Ti₅NbC₂N₄ in #156, neutral Nb_Ti defect (site 4 of 5), 48-atom cell, from the pure elements; vdW-DF-cx (remark: doubtful: it includes the strain energy of another functional's geometry); energy of formation: 1.46 eV
intermetallic MgSc₂Hf in #123, (110) face, 11.3 Å film; MGGAC; WF: 3.40 eV
Y₂Ge₂O₇ in #12; HSE06+BSE; refractive index at 589 nm including excitonic effects: 1.917 [measured: Y2Ge2O7 (P41212): refractive index = 1.84]
gadolinium cobalt boride (GdCo₂B₂), film, in (101) orientation,, about 10 Å thick, with Pt for the outermost Co; DFT (PBEsol); mean density of states in a window of roughly ±0.2 eV centred on EF: 0.663 states/eV per atom; near-EF spin polarization: 2.83 %; largest single-site spin moment (m_max): 6.986 μ_B